Mg on Al's site in α-Al2O3 [R-3c] (charge 0, spin 1/2, about C1 symmetry, nucleus: Al with 6 O at 1.83 to 1.98 Å, 1.87 Å from the atom with the most spin) was studied in DD-PBE0 on HSE06 geometries, where its ²⁷Al C_Q equals -2.49 MHz and its spin density integrated over the atom's Voronoi cell equals -0.009 electrons.